First-principles data

crystal, system, functional, remark, result
amorphous In-Zn-O with In:Zn = 1:3, "O atom (bonded to 1 In and 2 Zn; to 2 In and 2 Zn without the defect; 2.72 Å from the defect) at interstitial H (charge -1; as a hydroxyl; nearest metals Zn at 2.4 Å, Zn at 2.4 Å, In at 2.5 Å, In at 2.6 Å and Zn at 3.4 Å)", HSE06 on r2SCAN geometries, "such values missed their lab check; a learned potential made the glass; it may ionize in a larger cell; metals trap two of the electrons, and in HSE06 such forms are almost never as stable as charge +1", oxygen-17 quadrupolar coupling C_Q -2.67 MHz
bare a-InGaZnO₄, "As atom (bonded to 3 H, and to Zn of the surface) of intact adsorbed AsH3, coverage 0.86 per nm²", r2SCAN ΔSCF on r2SCAN+rVV10 geometries, "its lab check passed, but had no case like this; one small patch, and a learned potential made the glass; its calibration, in a metal, may not carry over", "As 3d5/2 binding energy (referenced to the vacuum level of the adsorbate-free surface, calibrated to one measured line) 49.67 eV"
amorphous In-Ga-Zn oxide (In:Ga:Zn = 1:3:2), "In atom (bonded to 5 O; 3.90 Å from the defect) at interstitial H (charge -1; as a hydroxyl; nearest metals Zn at 2.4 Å, Zn at 2.5 Å, Ga at 2.5 Å, Zn at 2.8 Å and In at 3.1 Å)", r2SCAN meta-GGA, "such values missed their lab check, which had only other elements; a learned potential made the glass; metals trap two of the electrons, and in HSE06 such forms are almost never as stable as charge +1; includes a lasting rearrangement of the glass", ¹¹⁵In quadrupolar coupling constant C_Q -246 MHz; electric-field-gradient (EFG) asymmetry η 0.52
"SiO₂(101) (α-cristobalite, single SiOH: 4.9 nm⁻²)", "Hf atom (in C6H18HfMgN3O; bonded to O and 3 N) of the adsorbed product of the step Mg-O-H* + Hf(NMe2)4 → Mg-O-Hf(NMe2)3* + HNMe2 (earlier: MgCp2 binds at O-H and loses Cp as CpH, then H2O replaces the grafted group's Cp with OH, releasing CpH), coverage 0.61 per nm²", PBEsol ΔSCF on r2SCAN+rVV10 geometries, "its lab check passed, but had no case like this; its calibration, in a metal, may not carry over; the product may have lower forms; less sure for a transition metal in a compound", "Hf 4f7/2 binding energy (referenced to the vacuum level of the adsorbate-free surface, calibrated to one measured line) 20.61 eV"
fourth transition state in the aqueous cleavage of the Ge-N bond of Ge(OH)3-NH2 (a cluster model of the oxidised surface of a nitride of Ge) by F⁻, "3 further explicit waters, etchant at 1 mol/L, associative path; at this point: Ge-N breaks", B3LYP-D4/C-PCM, -, interatomic distance r(Ge-N) for the bond to the departing group 2.864 Å; magnitude of the unstable-mode frequency 121 1/cm
bond scission in Ta(NH)F₂* to give TaF₂* and NH* on the N-terminated ε-TaN(101̄1) slab, -, harmonic transition-state theory on optB88-vdW//rev-vdW-DF2, the same calculation in rev-vdW-DF2 missed its lab check on barriers; the saddle has no imaginary mode on a rigid slab, "log10 k_f(200 °C) in s⁻¹ 5.1; log10 k_f(300 °C) in s⁻¹ 6.4; log10 k_f(400 °C) in s⁻¹ 7.4; log10 k_b (s⁻¹ per site, unit coverages) at 300 °C 8.0"
wurtzite AlN with Zn on 33.3% of the cation sites and V on 16.7% of the cation sites, "stress-free, one quasi-random Al24Zn16V8N48 cell, lowest unconstrained path found for polarization reversal in 48 formula units", r2SCAN meta-GGA, not checked against measurements, ferroelectric switching barrier 45.4 meV per formula unit
electron-impact ion-pair formation from gas-phase Cu(NH₂) giving Cu⁺ + NH₂⁻, -, r2SCAN-D4//ωB97X-D3(BJ), not checked against measurements, thermochemical onset at 0 K 10.32 eV
process Mo(NH₂)(OH)(a) → Mo(H₂O)(NH)(a) on a β-Mo₂N(001) slab terminated by Mo/N, -, harmonic transition-state theory on rev-vdW-DF2, this method missed its lab check on barriers, log₁₀ of the backward rate constant k_b (s⁻¹) at 300 °C 8.5
substitutional Cl on the O site in amorphous In-Ga-O (In:Ga = 2:1), "mean over sites, Fermi level at the conduction band minimum, against ½Cl2 and ½O2", HISS, a learned potential made the glass; not checked against measurements; some sites trap no further electrons, ΔE_f (charge +1) 2.36 eV
B2 CdCa, -, r2SCAN + Boltzmann transport with electron-phonon scattering, this method missed its lab check, "phonon-limited electrical resistivity at 295 K 10.6 μΩ-cm; phonon-limited electron mean free path at 295 K, calculated as ρλ divided by the phonon-limited resistivity 9.96 nm"
OSG (SiCOH) with one methyl group per Si atom (modeled as Si₂₂C₂₂O₃₃H₆₆), "one Ar atom, at one cell's lowest site, centred 2.24 Å from the nearest atom of the undisturbed glass, closest contact Ar to H 2.85 Å", rev-vdW-DF2 on r2SCAN+rVV10 geometries, not checked against measurements; the glass is a bond-switching model, "ΔE_sol (free gas → dissolved state, negative if exothermic) -0.16 eV"
periodic (110) heterostructure of alternating B1-phase MgO and BeO layers, "2 and 1 cation planes in turn, stress-free, space group P21/m, pseudocubic axes a ≤ b, single domain at 0 K and fixed strain", DFT (PBEsol), "not checked against measurements; r2SCAN+rVV10 misses the rise in permittivity seen in real (Be,Mg)O films", mean zero-frequency dielectric permittivity ε(0) 9.41; ε_⊥(ω = 0) normal to the layers 7.83; total (electronic + ionic) dielectric constant along a 8.52; static dielectric tensor component ε_bb 8.52; c-axis static κ 11.2
CH3CCH3 adsorbed on N/Ti-terminated TiN(100), -, optB88-vdW//rev-vdW-DF2, the same calculation in rev-vdW-DF2 missed its lab check, formation energy w.r.t. CH₄(g) + H₂(g) 2.94 eV
near-interface O vacancy in HfO₂/SiO₂/strained Si₀.₇₅Ge₀.₂₅(001) (in-plane lattice constant of Si), "2.6 Å into the amorphous SiO2 from interface 1, the upper (001) face of Si0.75Ge0.25 against SiO2, total charge +1, reaction: among the atoms of Si-H-Si, a step that breaks Si-H and forms O-H", HISS, one path at one site in one model; not checked against measurements, energy change of the reaction (products minus reactants) 1.32 eV
gas-phase dissociation SnMe2(NH2)⁻ → SnMe(NH2) + CH3⁻, -, ωB97M-V//ωB97X-D3(BJ), not checked against measurements, ΔE_diss(0 K) 2.81 eV